Simulation summary

| formula | symmetry | system | theory | remark | result |
|---|---|---|---|---|---|
| Al | Fm-3m | Rh on Al's site | r2SCAN | the same calculation in PBEsol missed its lab check | isotropic principal value of the elastic dipole (positive if it expands the crystal) -4.1 eV |
| fcc Ir | Fm-3m | Mg on Ir's site | r2SCAN | the same calculation in PBEsol missed its lab check | isotropic principal value of the elastic dipole (positive if it expands the crystal) 1.5 eV |
| B2 NiAl | Pm-3m | substitutional silver on the aluminum site (Ag_Al) | r2SCAN | not checked against measurements | isotropic principal value of the elastic dipole (positive if it expands the crystal) 4.6 eV |
| B1 TiC | - | boron at an interstitial site (B_i), ground-state configuration along the migration path | PBEsol | not checked against measurements | isotropic principal value of the elastic dipole (positive if it expands the crystal) 11.6 eV |
| Ge | - | zinc at an interstitial site (Zn_i), ground-state configuration along the migration path | HSE06 | the same calculation in r2SCAN missed its lab check | isotropic principal value of the elastic dipole (positive if it expands the crystal) (charge +2, Fermi level at the valence band top) 7.6 eV |
| zinc-blende SiGe | - | substitutional nitrogen on the silicon site (N_Si), alloy with ordered site occupancies, energetically preferred defect structure taken separately for each charge | HSE06 | not checked against measurements | isotropic principal value of the elastic dipole (positive if it expands the crystal) (charge +1, Fermi level at the valence band top) -11.5 eV |
| BN | F-43m | Si on B's site, in its lowest form at each charge | r2SCAN | not checked against measurements | isotropic principal value of the elastic dipole (positive if it expands the crystal) (charge +1, Fermi level at the valence band top) 16.8 eV |
| 3C-SiC | - | palladium at an interstitial site (Pd_i), ground-state configuration along the migration path | HSE06 | a rival form or path lies close; not checked against measurements | isotropic principal value of the elastic dipole (positive if it expands the crystal) (charge 0) 25.2 eV |
| TiN | - | substitutional lithium on the titanium site (Li_Ti) | r2SCAN | not checked against measurements | isotropic principal value of the elastic dipole (positive if it expands the crystal) -3.9 eV |
| NiSi2 | Fm-3m | interstitial F, in the lowest form on its migration path | PBEsol | not checked against measurements | isotropic principal value of the elastic dipole (positive if it expands the crystal) 5.3 eV |
| diamond cubic Si | Fd-3m | interstitial Pd, in the lowest form on its migration path | HSE06 | the same calculation in r2SCAN missed its lab check | isotropic principal value of the elastic dipole (positive if it expands the crystal) (charge 0) 4.9 eV |
| Ag | - | silver vacancy (Vac_Ag) | PBEsol | this method missed its lab check | isotropic principal value of the elastic dipole (positive if it expands the crystal) -3.9 eV |